## Li$_7$TaO$_6$ (R3), +1% biaxial strain in the (0001) plane
DFT (PBEsol) results
remark: doubtful: the differences between the cells may be largely numerical noise or rounding
mean electron effective mass: 2.40 m_e

## hexagonal BN, +1.6% uniaxial strain along [11-20]
non-SCC DFTB+LJ (tight binding) results
mean electron effective mass: 0.59 m_e

## TaNb$_3$N$_4$ (C2), +1.5% shear strain between [100] and [001]
DFT (PBEsol) results
remark: doubtful: the k-points may have missed a band edge, or a crossing of bands
mean electron effective mass: 0.49 m_e

## MgZn7O8 (Pm), -1.6% biaxial strain in the (010) plane
DFT (PBE) results
mean electron effective mass: 0.18 m_e

## Al$_3$PAsSb (P3m1)
DFT (PBE) results
remark: doubtful
mean electron effective mass: 0.14 m_e

## SrCa$_2$F$_6$ (P$\bar{3}$m1)
DFT (PBEsol) results
mean electron effective mass: 0.54 m_e

## Na2CuSi2O6 (P21/c)
PBE+U+D3(BJ) results
remark: doubtful
mean electron effective mass: 7.32 m_e

## SiO$_2$ (P6$_4$22), +4.5% uniaxial strain along [1-100]
DFT (PBE) results
mean electron effective mass: 0.52 m_e
lab value: SiO2 (amorphous): electron mass 0.5 m_e (film, tunnelling effective mass, thermally grown thin oxide, Fowler-Nordheim tunnelling)

## Al2PSb (P3m1)
DFT (PBEsol) results
remark: doubtful: the gap is so narrow that the bands may be inverted
mean electron effective mass: 0.16 m_e

## Hf$_3$ZrS$_7$Se (Cm), +1.2% uniaxial strain along [010]
PBE+D3(BJ) results
mean electron effective mass: 0.51 m_e

## SiGe (C2/m), +1.5% biaxial strain in the (100) plane
GFN1-xTB (tight binding) results
remark: doubtful: the gap is so narrow that the bands may be inverted
mean electron effective mass: 0.32 m_e

## Bi$_4$Ti$_3$O$_{12}$ (C2/m), +0.8% biaxial strain in the (001) plane
DFT-LDA results
mean electron effective mass: 0.44 m_e

## Na$_2$Zn$_2$O$_3$ (P2$_1$/c), -3.6% biaxial strain in the (100) plane
r2SCAN meta-GGA results
mean electron effective mass: 0.28 m_e

## K$_4$SbTaO$_6$ (P3)
r2SCAN meta-GGA results
mean electron effective mass: 1.32 m_e

## LiNbO$_3$ (C2/m)
DFT-LDA results
remark: doubtful: the k-points may have missed a band edge, or a crossing of bands
mean electron effective mass: 4.85 m_e

## CdHgCl4 (P-4m2)
r2SCAN+D3(BJ) results
mean electron effective mass: 0.33 m_e